First-principles data

* CuGaHfSc (F$\bar{4}$3m): HSE06 hybrid DFT density of states within about 0.4 eV of the Fermi level 0.423 states/eV per atom, spin polarisation near the Fermi level -5.98 %, largest spin moment on one atom 0.300 μB
* BPd$_6$ (C2/c), neutral boron interstitial (B$_{\mathrm{i}}$), 42-atom supercell: r2SCAN meta-GGA (remark: doubtful) density of states within about 0.4 eV of the Fermi level 0.648 states/eV per atom
* Ge$_2$PtZr$_2$(001) surface (C2/m), t$_{film}$ = 17.4 Å: r2SCAN meta-GGA mean distance to the nearest neighbour 2.624 Å, distance between the film's outermost nuclei 15.97 Å, shortest distance between two atoms 2.452 Å
* Nb2CSe2 (P-3m1): GAM density of states within about 0.2 eV of the Fermi level 0.211 states/eV per atom